Calculated properties

[r2SCAN+rVV10] EuBrCl2 in Pm: magnetic moment = 1.50 μB/atom
[DFT (r2SCAN)] tetragonal Zn3NiMg4 in P4/mmm: shear modulus = 33.7 GPa, Young's modulus = 86.3 GPa, Poisson ratio = 0.28, density = 4.47 g/cm³, hydrostatic bulk modulus = 65.5 GPa, universal anisotropy index = 3.8
[r2SCAN+rVV10] Sr2LaAgTe4 in P2/m: electron density of states mass = 0.76 m_e, effective density of conduction states at 300 K = 1.7e+19 per cm³, distance to the next conduction band = 1.17 eV, hole mass = 0.59 m_e, hole density of states mass = 1.0 m_e, effective density of valence states at 300 K = 2.6e+19 per cm³
[DFT (r2SCAN)] K4Si23 clathrate: plasma frequency = 2.01 eV, rms Fermi velocity = 2.93 ×10⁵ m/s, resistivity times mean free path = 38.6 ×10⁻¹⁶ Ω m²